r²SCAN run on Pd₂AgTl intermetallic [#123] finished: average interband contribution to Im(ε) in the 800–2500 nm range = 60